DFT results

At the PET-MAD-S 1.6 (machine-learned potential) level, Sn₂Si₅C [#82] shows a shear modulus (Hill average) of 56.09 GPa, a Young's modulus (Hill average) of 138.5 GPa, an elastic constant C11 of 144.0 GPa, an elastic constant C12 of 56.63 GPa, an elastic constant C13 of 60.34 GPa and an elastic constant C33 of 139.1 GPa.

At the vdW-DF-cx level, Sc substituting for Ti in TiSn2S2Se4 [P-3m1] (1 in 4) (remark: doubtful) shows a net spin moment of the cell of 0.002 μB and a largest spin moment on one atom of 0.000 μB.

According to BEEF-vdW, Rh substituting for W in 2H-WSe2 [P63/mmc] (1 in 8) has a substitution energy of 2.12 eV.

According to HSE06, the (010) surface of AgCd2GaSe4 [Cm] (6.3 Å film) has a surface energy of 0.25 J/m².

According to HISS, the (112̄0) face of CdAlSbS [#160] (6.4 Å thick film) (remark: doubtful: it includes the strain energy of another functional's geometry) has a surface energy of 0.53 J/m².

At the MS-B86bl level, VNi₂Ga [#139] shows a density of states within about 0.4 eV of the Fermi level of 0.853 states/eV per atom.

At the DD-r2SCANH level, a neutral Li interstitial in Rb₂PtAs₂ [#15] (supercell of 30 atoms) shows a theoretical widest gap near the Fermi level of 1.069 eV, a theoretical gap between filled and empty levels of 1.069 eV, a net spin moment of the cell of 1 μB and a largest spin moment on one atom of 0.204 μB.

At the PET-OMat-S+D3(BJ) (machine-learned potential) level, aluminium monoselenide [#166] shows a bulk modulus of 29 GPa.

According to EAM (force field), Ni₂CuAl₄ [#160] (remark: doubtful: it relaxed to a cell whose proportions differ from the given one's by over 8%) has a bulk modulus of 83 GPa.

According to LDA (VWN), a Ti dopant on a Ta site (6-fold site) in Ta₃ZnC₂ [#194] (substitution level 1/24) has a density of states within about 0.4 eV of the Fermi level of 0.396 states/eV per atom.

At the LDA level, the (101̄0) face of MgScNi [#189] (6.1 Å thick film) shows a work function of 3.53 eV.

According to DD-PBE0, a neutral S vacancy defect (next to 4 Ca and 1 Sn) in Ca₂SnS₄ [#55] (supercell of 28 atoms) has a theoretical widest gap near the Fermi level of 1.141 eV and a theoretical gap between filled and empty levels of 1.141 eV. Experimentally, undoped Ca2SnS4 (orthorhombic) has a band gap of 2.32 eV.

At the HSEsol level, the (110) face of BeCN₂ [#122] (10.9 Å thick film) shows an electron affinity of 1.70 eV.

At the HSE06 level, the (001) face of Rb₂MoO₂S₂ [#15] (12.7 Å thick film) shows a mean distance to the nearest neighbour of 2.211 Å, a distance between the film's outermost nuclei of 11.93 Å and a shortest distance between two atoms of 1.727 Å.

At the HSE03 level, the (100) surface of Rb4OBr2 [I4/mmm] (10.8 Å film) shows an ionization potential of 2.93 eV.

According to PBEsol+SOC, ordered Cs₁.₅K₀.₅H₂SSe [#1] has a mean electron effective mass of 0.36 electron masses.